Computed values

compound	space group	case	measured	method	result
bcc Fe	Im-3m	-	a = 2.93 Å (δ (bcc), high-temperature phase, X-ray diffraction), density 7.86 g/cm³ (bc cubic, 293 K)	PBEsol	lattice parameter a 2.788 Å; crystallographic density Dx 8.561 g/cm³; mean NN distance 2.414 Å
LiAuO	Fddd	uniaxial strain ∥ [100]: -2.25%, transverse dimensions constant	-	MACE-MPA-0 (machine-learned potential)	strain energy 3.297 meV per atom; uniaxial stress σ (positive in tension) -3.638 GPa